Simulation summary

| formula | symmetry | theory | result |
|---|---|---|---|
| monoclinic Cu3Te4 | No. 12 | r2SCAN | D(E_F) with spin-orbit interaction 0.51 per eV per atom |
| orthorhombic HfNb2Fe | No. 63 | r2SCAN | D(E_F) with spin-orbit interaction 0.91 per eV per atom; E_coh with spin-orbit coupling 5.78 eV atom⁻¹ |
| Eu4Cd2TlPb | P4/mmm | r2SCAN | D(E_F) with spin-orbit interaction 0.77 per eV per atom |
| Y5Te8 | C2/m | r2SCAN+rVV10 | D(E_F) with spin-orbit interaction 0.29 per eV per atom |
| tetragonal RhPt4Cu3 | No. 139 | r2SCAN | D(E_F) with spin-orbit interaction 0.60 per eV per atom; E_coh with spin-orbit coupling 4.81 eV atom⁻¹ |
| monoclinic Ba2SrIn2Sb4 | No. 12 | r2SCAN+rVV10 | D(E_F) with spin-orbit interaction 0.10 per eV per atom |
| tetragonal Ba2CuZn3Sn4 | No. 115 | r2SCAN | D(E_F) with spin-orbit interaction 0.27 per eV per atom |
| tetragonal La5Ga2Te | No. 140 | r2SCAN | D(E_F) with spin-orbit interaction 0.90 per eV per atom |